Computed values

Al1 Ga1 Mn1 Te4 (I-4, No. 82) was studied in DFT (r2SCAN), where its volume equals 31.8 Å³ per atom.
N2 Rb1 W1 (Fd-3m, No. 227) was studied in DFT (r2SCAN), where its volume equals 20.4 Å³ per atom.
Within hybrid DFT (HSE06), Ba1 O4 W1 (I41/amd, No. 141) is found to have a volume of 19.4 Å³ per atom.
Within r²SCAN+U, Co4 Fe5 Ge3 O16 (Pm, No. 6) is found to have a volume of 10.5 Å³ per atom.